Calculated properties

| Formula | Symmetry | System | Theory | Result |
|---|---|---|---|---|
| orthorhombic Cs4H4PdPt | Cmmm | - | PET-OMat-S (machine-learned potential) | ω_max(Γ) of the simulation cell 1891 cm^-1; ΔH_mix relative to Cs2PdH2 (I4/mmm) and Cs2PtH2 (I4/mmm) -0.817 meV atom⁻¹ |
| orthorhombic Bi2O2Se | Immm | on the lattice of Bi2O2S | BEEF-vdW | ω_max(Γ) of the simulation cell 477.5 cm^-1 |
| cubic PtSi2 | Fm-3m | - | PET-OMat-S (machine-learned potential) | ω_max(Γ) of the simulation cell 367.3 cm^-1 |
| monoclinic Co3Fe6GeSi2 | C2/m | - | PET-OMat-S (machine-learned potential) | ω_max(Γ) of the simulation cell 341.0 cm^-1; ΔH_mix relative to Fe2CoGe (P4/mmm) and Fe2CoSi (P4/mmm) 3.420 meV atom⁻¹ |
| triclinic As2GaIn2Sb | P1 | - | PET-OMAD-S (machine-learned potential) | ω_max(Γ) of the simulation cell 239.7 cm^-1 |
| tetragonal Au2CdSiTe4 | I-42m | - | optB88-vdW | ω_max(Γ) of the simulation cell 310.3 cm^-1 |
| A15 PdV3 | - | - | PBEsol | ω_max(Γ) of the simulation cell 266.8 cm^-1; νH 0.327; polycrystalline longitudinal sound velocity 6.398 km s⁻¹; shear sound speed (polycrystalline) 3.246 km s⁻¹; θD from the mean sound velocity 456.0 K |
| rhombohedral Pb3Sn | R3m | - | PET-OMat-S (machine-learned potential) | ω_max(Γ) of the simulation cell 130.5 cm^-1 |
| triclinic O2S5SeSi4 | P1 | - | PBEsol | ω_max(Γ) of the simulation cell 994.6 cm^-1; ΔH_mix relative to Si2S3O (C2) and Si2Se3O (C2) 2.269 meV atom⁻¹ |
| LaPtSn | P-6m2 | - | PET-MAD-S 1.6 (machine-learned potential) | ω_max(Γ) of the simulation cell 180.2 cm^-1 |
| cubic AtCs | Pm-3m | - | r2SCAN | ω_max(Γ) of the simulation cell 56.78 cm^-1 |
| monoclinic AgCNS | Cm | - | PBEsol | ω_max(Γ) of the simulation cell 2164 cm^-1 |